Computed values

Q: What does ωB97M-V/SMD//B3LYP-D4 give for the third transition state in the aqueous cleavage of the Ge-O bond of GeCl3-OGeH3 (a cluster model of GeO2) by HF2⁻ (3 further explicit waters, etchant at 1 mol/L, associative path; at this point: 2 H transfers)?
A: The Ge-O Wiberg bond order (bond to the leaving group) is 0.54, the intrinsic atomic orbital charge on the central Ge is 1.33 e and the intrinsic atomic orbital charge on the leaving O is -0.83 e.

Q: What does ωB97M-V/SMD//B3LYP-D4 give for the third transition state in the aqueous cleavage of the Ge-O bond of GeCl(OH)2-OGeH3 (a cluster model of GeO2) by water (3 further explicit waters, in pure water, associative path; at this point: H transfer)?
A: The Ge-O Wiberg bond order (bond to the leaving group) is 0.56, the intrinsic atomic orbital charge on the central Ge is 1.63 e and the intrinsic atomic orbital charge on the leaving O is -0.84 e.

Task: estimate the ωB97M-V/SMD//B3LYP-D4 result for the second intermediate in the aqueous cleavage of the Ge-O bond of Ge(OH)3-OSiH3 (a cluster model of SiGe's oxide) by H3PO4 (3 further explicit waters, etchant at 1 mol/L, associative path; at this point: adduct).
Answer: Ge-O Wiberg bond order (bond to the leaving group) 0.37, intrinsic atomic orbital charge on the central Ge 1.74 e and intrinsic atomic orbital charge on the leaving O -0.84 e

Task: estimate the ωB97M-V/SMD//B3LYP-D4 result for the first transition state for Ge–O bond cleavage in GeCl(OH)2-OGeH3 (GeO2 cluster model) by HF in water (3 further explicit waters, etchant at 1 mol/L, associative path; at this point: Ge-F forms and 2 H transfers).
Answer: Ge-O Wiberg bond order (bond to the leaving group) 0.77, intrinsic atomic orbital charge on the central Ge 1.60 e, intrinsic atomic orbital charge on the leaving O -0.91 e and Ge-F Wiberg bond order (forming bond) 0.15

Task: estimate the ωB97M-V/SMD//B3LYP-D4 result for aqueous GeF3-OGe(OH)3 (before any attack on the bond shown by the dash).
Answer: Ge-O Wiberg bond order (bond to the leaving group) 0.86, intrinsic atomic orbital charge on the central Ge 2.01 e, intrinsic atomic orbital charge on the leaving O -0.92 e, HOMO energy -11.816 eV and LUMO energy (may be a diffuse state) -0.016 eV

Q: What does ωB97M-V/SMD//B3LYP-D4 give for the fourth intermediate in the aqueous cleavage of the Ge-O bond of GeF3-OGe(OH)3 (a cluster model of GeO2) by HCl (3 further explicit waters, etchant at 1 mol/L, its parts already together, associative path; at this point: adduct)?
A: The Ge-O Wiberg bond order (bond to the leaving group) is 0.35, the intrinsic atomic orbital charge on the central Ge is 1.68 e, the intrinsic atomic orbital charge on the leaving O is -0.78 e and the Ge-Cl Wiberg bond order (new bond) is 0.72.

Task: estimate the ωB97M-V/SMD//B3LYP-D4 result for the third transition state in the aqueous cleavage of the Ge-O bond of GeF3-OGe(OH)3 (a cluster model of GeO2) by F⁻ (3 further explicit waters, etchant at 1 mol/L, associative path; at this point: 3 H transfers).
Answer: Ge-O Wiberg bond order (bond to the leaving group) 0.53, intrinsic atomic orbital charge on the central Ge 1.82 e and intrinsic atomic orbital charge on the leaving O -0.92 e

Task: estimate the ωB97M-V/SMD//B3LYP-D4 result for the first intermediate in the aqueous cleavage of the Ge-O bond of GeCl3-OGeH3 (a cluster model of GeO2) by F⁻ (3 further explicit waters, etchant at 1 mol/L, associative path; at this point: adduct).
Answer: Ge-O Wiberg bond order (bond to the leaving group) 0.72, intrinsic atomic orbital charge on the central Ge 1.31 e, intrinsic atomic orbital charge on the leaving O -0.89 e and Ge-F Wiberg bond order (new bond) 0.48